Simulation summary

| Compound | System | Method | Remark | E_pot relative to the resting slab plus the isolated projectile [eV] |
|---|---|---|---|---|
| adsorbate-free Mo(110) | one impact of a neutral 5 eV Cl atom, normal incidence, impact parameter 0.87 Å to a topmost Mo and 0.84 Å to a second Mo 2.1 Å below the top, T = 0 K, at maximum force on the projectile | r2SCAN | not checked against measurements; one trajectory, not a mean | 1.50 |
| adsorbate-free TiN(100) | one impact of a neutral 50 eV Ar atom, incident at 75° from the normal, on a line that passes 1.63 Å from N at the top and 1.45 Å from Ti 0.2 Å below the top, slab at 0 K, at the moment of the greatest force on the projectile | PBEsol on r2SCAN geometries | not checked against measurements; one trajectory, not a mean | 3.24 |